{"compound": "amorphous-phase InGaZnO4", "system": "O atom (bonded to 2 In and 1 Ga; 3.89 Å from the defect) at interstitial H (charge -1; as a hydroxyl; nearest metals Ga at 2.4 Å, Zn at 2.6 Å, In at 2.8 Å, Ga at 3.1 Å and Zn at 3.3 Å)", "method": "HSE06 on r2SCAN geometries", "remark": "such values missed their lab check; a learned potential made the glass; metals trap two of the electrons, and in HSE06 such forms are almost never as stable as charge +1; includes a lasting rearrangement of the glass; the sign means little, as η is near 1", "¹⁷O quadrupole coupling C_Q (eQV_zz/h) [MHz]": 4.25}
{"compound": "rutile SnO2", "space_group": "P42/mnm", "system": "Si on Sn's site next to a vacancy of Sn, in the lowest form on its migration path", "method": "DFT-PBEsol", "remark": "a rival form or path lies close; not checked against measurements", "lowest eigenvalue of the elastic dipole tensor in charge state -4, with the Fermi level at the VBM (positive for lattice expansion) [eV]": -5.6, "intermediate principal component of the defect elastic dipole in charge state -4, Fermi energy at the valence-band maximum, positive for a defect that expands the host [eV]": -4.7, "largest principal value of the elastic dipole tensor in charge state -4 with the Fermi level at the VBM (positive for lattice expansion) [eV]": -3.8}
{"compound": "wurtzite GaN", "space_group": "P63mc", "system": "Cu on Ga's site, charge 0, spin 1, about Cs symmetry, nucleus: Cu with 4 N at 1.96 to 1.99 Å, part of the defect and with the most spin", "method": "DD-PBE0 on HSE06 geometries", "remark": "transition-metal guests' couplings missed their lab check; much of the isotropic part may be the PAW potential's error; the orbital term is left out, and may be large", "⁶³Cu isotropic hyperfine constant [MHz]": -216}
{"compound": "bare (111) face of platinum", "system": "HfCl4 adsorbed on a full inhibitor layer of aniline (bound by aniline → aniline*; 1.8 per nm²), 10 Pa gas pressure, 1.67 nm² cell", "method": "transition-state theory on optB88-vdW//r2SCAN+rVV10", "remark": "not checked against measurements; it binds more strongly between the inhibitors; rates may be too high at low temperature; with estimated vibrations", "log10 of the equilibrium site occupancy (fraction of sites) by the intact molecule at 250 °C, neglecting reactions": -0.7}
{"compound": "bare TiN(100)", "system": "HfCl4 adsorbed on a full inhibitor layer of acetylacetone (enol) (bound by Hacac → C5H7O2* + ½ H2; 3.4 per nm²), less one molecule per cell,, 1.78 nm² cell", "method": "r2SCAN+rVV10", "remark": "it binds more strongly between the inhibitors", "shortest distance from the molecule's Hf to an inhibitor's H [Å]": 3.37, "vertical position of the precursor's Hf atom relative to the topmost non-hydrogen atom of the unperturbed layer, positive above [Å]": 3.4, "total Bader charge of the adsorbed molecule [e]": -0.09}
{"compound": "F-terminated Si(100)-(2×1) (one F per dimer atom)", "system": "etch step (*O)2(*SiF)SiF + HF(g) → (*O)2SiF2 + *SiHF (HF breaking the Si-Si dimer bond; O inserted in two of its back bonds), cell area 1.18 nm²", "method": "transition-state theory on rev-vdW-DF2//r2SCAN+rVV10", "remark": "r2SCAN+rVV10 missed its lab check on barriers", "log base 10 of the number of barrier crossings per second per open site from the gas at 25 °C and 1 Torr": -17.0, "log base 10 of the number of barrier crossings per second per open site from the gas at 250 °C and 1 Torr": -8.5, "log base 10 of the number of barrier crossings per second per open site from the gas at 600 °C and 1 Torr": -3.8, "log base 10 of the per-second reaction rate constant of the adsorbed species at 25 °C": -11.0, "log base 10 of the per-second reaction rate constant of the adsorbed species at 250 °C": -1.0}
{"compound": "amorphous Si3N4 with 4.3 F and 4.3 NH per nm²", "system": "reaction N-H* + Hf(NMe2)4 → N-Hf(NMe2)3* + HNMe2 (Hf(NMe2)4 = tetrakis(dimethylamido)hafnium), 1.16 nm² cell, gas at 10 Pa", "method": "transition-state theory on optB88-vdW//r2SCAN+rVV10", "remark": "r2SCAN+rVV10 missed its lab check on sticking probabilities; crowded by its periodic images; its edge-sharing tetrahedra may be unusually reactive; one patch of a glass that a learned potential made; the slab has a lower form; with estimated vibrations", "lg(r_net / s⁻¹) per site, competing pathways excluded, T = 150 °C": 3.8, "lg(r_net / s⁻¹) per site, competing pathways excluded, T = 250 °C": 2.1, "lg(r_net / s⁻¹) per site, competing pathways excluded, T = 350 °C": 0.8, "lg(r_net / s⁻¹) per site, competing pathways excluded, T = 450 °C": -0.1}
{"compound": "MoO(C2H5)F3* + H* → MoOF3* + C2H6* step on the (110) surface of Mo", "method": "harmonic transition-state theory on rev-vdW-DF2", "remark": "this method missed its lab check on barriers", "log10(kf/s⁻¹) at 200 °C, per site at unit coverages": 1.7, "log10(kf/s⁻¹) at 300 °C, per site at unit coverages": 3.8, "log10(kf/s⁻¹) at 400 °C, per site at unit coverages": 5.3, "log10 of the backward rate constant in site⁻¹ s⁻¹ at 300 °C and unit coverages": 3.3}